Simulation summary

With DFT (r2SCAN), we obtain for a (11-20)-oriented BiSnIn<sub>2</sub>Au surface in P3m1 (t<sub>film</sub> = 9.0 Å) an average nearest-neighbor distance of 2.821 angstrom, a vertical distance between the film's topmost and bottommost nuclei of 8.186 angstrom and a minimum nearest-neighbour distance of 2.687 angstrom. Calculations on Ni<sub>5</sub>Pd<sub>4</sub>Fe<sub>4</sub> in I4/m with DFT-PBEsol yield a compression modulus of 204 GPa. Calculations on a (1 0 0)-oriented cesium monouranate surface in I4/mmm (t<sub>film</sub> = 6.6 Å) with DFT-PBEsol yield a valence band maximum below the vacuum level of 3.2 eV. Calculations on WC-type molybdenum mononitride in P-6m2 with PBEsol+SOC yield an electronic density of states near the Fermi level (within about 0.4 eV) of 0.562 states/eV per atom. With DFT (r2SCAN), we obtain for a neutral Cd-site vacancy (VCd) (site 3 of 3) in Zn<sub>3</sub>Cd<sub>3</sub>SSe<sub>5</sub> in P3m1 (36-site supercell) (remark: doubtful: the moment doesn't fit the electron count, so bands are partly filled on this k-mesh) a computed widest band gap in the vicinity of the Fermi level of 0.937 eV and a computed HOMO-LUMO energy gap ΔE<sub>HL</sub> of 0.000 eV. With vdW-DF3-opt1, we obtain for Sc substituting for Zr (6-fold site) in hexagonal ZrO in P-62m (11.1% Sc) an electronic density of states near the Fermi level (within about 0.4 eV) of 0.178 states/eV per atom. Calculations on a (1 1 0)-oriented Au<sub>4</sub>ZrSc<sub>5</sub> surface in P4/mmm (t<sub>film</sub> = 7.0 Å) with HISS yield a computed band-gap energy of 0.0 eV. With DFT-PBEsol, we obtain for the (001) surface of Ir4InSe8 in F-43m (5.3 Å film) an electron work function of 4.5 eV. Calculations on Y<sub>8</sub>Ge<sub>3</sub>Se<sub>5</sub> in R-3m with PET-OMat-S (machine-learned potential) yield a single-crystal elastic constant C44 of 54.92 GPa, a highest zone-center phonon frequency of the computed cell of 204.4 cm-1, a Hill-averaged Poisson ratio of 0.246, a polycrystalline longitudinal elastic wave velocity v<sub>l</sub> of 4.710 km s⁻¹, an isotropic aggregate V<sub>S</sub> of 2.733 km s⁻¹ and a Θ<sub>D</sub> (elastic) of 309.4 K. With HISS, we obtain for Ta3WMo4Ru4Pt4 in Immm a volume per atom of 15 A^3/atom. With DFT (LDA), we obtain for the (010) surface of ZnTiO3 in P-1 (9.7 Å film) a valence band maximum below the vacuum level of 7.3 eV. Calculations on Mn substituting for Sb in LaYSbTe in R3m (1 in 7) with hybrid DFT (HSE06) yield an electronic density of states near the Fermi level (within about 0.4 eV) of 0.395 states/eV per atom. Calculations on a slab model of the (001) surface of CuNi (≈12 Å thick, Cu → Ag substitution at the outermost Cu sites) with mBEEF yield a magnetization M of 0.3 μ_B/atom. With DFT (r2SCAN), we obtain for Al3GaTeSeS2 in Pm a compression modulus of 40 GPa. With hybrid DFT (HSE06), we obtain for a slab model of the (001) surface of InAgSr<sub>3</sub> (~11 Å thick ({110} of the parent tetragonal lattice), outermost In replaced by Tl) an electron work function of 2.9 eV. Calculations on a (1 1 0)-oriented La<sub>2</sub>O surface in P4/mmm (t<sub>film</sub> = 12.8 Å) with BEEF-vdW (remark: doubtful: it includes the strain energy of another functional's geometry) yield a specific surface energy of 0.7 J/m².